Calculated properties

According to PBEsol on r²SCAN geometries, a Re_i center in cubic TiN (No. 225) (remark: not checked against measurements) has a dissolution energy of Re, referenced to bulk Re of 11.08 eV.

At the r²SCAN+rVV10 on rescaled r²SCAN geometries level, I trapped at a vacancy in W (Pm-3n) (the lowest of the inequivalent W sites, I next to 14 W, including the vacancy's formation, I taken from I2 gas) (remark: not checked against measurements) shows a solution energy without ZPE correction of 4.90 eV and a heat of solution with the ZPE correction calculated in r2SCAN of 4.92 eV.

At the DD-PBE0 on r²SCAN geometries level, an added W atom in a-TiO2 (charge state +4, E_F at midgap, averaged over the lowest-energy site of each cell) (remark: not checked against measurements; a learned potential made the glass; charge or spin leaves the guest in some cells) shows a solution energy referenced to the isolated W atom of -11.76 eV.

At the PBEsol on rescaled r²SCAN geometries level, a Br_i center in cubic AuAl2 (No. 225) (lowest-energy site, Br coordinated by 4 Al and 1 Au, host Au atoms relaxed off their lattice sites, Br supplied by HBr releasing H2) (remark: not checked against measurements; the lowest interstitial has a host atom off its site, which may take a high barrier to reach; in the undisturbed crystal it would dissolve less, bind to vacancies much more strongly and perhaps move faster) shows a solution energy without ZPE correction of 3.30 eV and a heat of solution with the ZPE correction calculated in r2SCAN of 3.29 eV.

According to PBEsol on r²SCAN geometries, Sc on Mo's site in Mo2C (Pbcn) (remark: not checked against measurements) has a dissolution energy of Sc with elemental bulk Sc and Mo as reference states of -0.85 eV.

According to PBEsol on rescaled r²SCAN geometries, Cl trapped at a vacancy of Zr in ZrB2 (P6/mmm) (Cl next to 4 B and 2 Zr, including the vacancy's formation, Cl taken from Cl2 gas, removed Zr referred to the pure element) (remark: not checked against measurements) has a solution energy without ZPE correction of 8.89 eV and a heat of solution with the ZPE correction calculated in r2SCAN of 8.92 eV.

At the RPBE on r²SCAN geometries level, an Ag_Ni center in cubic Ni3Si (No. 221) (remark: not checked against measurements) shows a dissolution energy of Ag with elemental bulk Ag and Ni as reference states of 1.78 eV.

According to PBEsol on r²SCAN geometries, a Rh_Ta center in hexagonal TaN (No. 189) (most stable of the symmetry-inequivalent sites) (remark: not checked against measurements; may not be converged with the cell's size) has a dissolution energy of Rh with elemental bulk Rh and Ta as reference states of 3.36 eV.

At the r²SCAN+rVV10 on rescaled r²SCAN geometries level, I at a vacancy trap on the Ir sublattice of tetragonal IrO2 (No. 136) (I coordination: 6 O, incl. E_f(V_Ir) vs. elemental Ir, I source: I2 gas) (remark: not checked against measurements) shows a solution energy without ZPE correction of 3.72 eV and a heat of solution with the ZPE correction calculated in r2SCAN of 3.75 eV.

At the r2SCAN level, a F_i center in hexagonal Hf (No. 194) (F absorbed from F2 gas into its preferred site, coordinated to 6 Hf) (remark: not checked against measurements) shows a solution energy without ZPE correction of -3.91 eV and a solution energy E_sol including zero-point energy of -3.89 eV.

According to optB86b-vdW on r²SCAN geometries, a Ga_Si center in cubic NiSi2 (No. 225) (remark: not checked against measurements) has a dissolution energy of Ga with elemental bulk Ga and Si as reference states of -0.23 eV.

At the RPBE on rescaled r²SCAN geometries level, S trapped at a vacancy of Al in Ni3Al (Pm-3m) (S next to 12 Ni, including the vacancy's formation, S taken from S2 gas, removed Al referred to the pure element) (remark: not checked against measurements; run without spin, though r2SCAN would give the crystal moments) shows a solution energy without ZPE correction of 1.68 eV and a heat of solution with the ZPE correction calculated in r2SCAN of 1.69 eV.